r2SCAN+rVV10 predicts that BaCaNi2Si2 (space group P4mm) has a shear modulus G of 22.7 GPa, an elastic modulus (E) of 54.7 GPa, a Poisson's ratio σ of 0.21, a D_calc of 4.28 g/cc, a K of 24.9 GPa and an A^U of 2.4.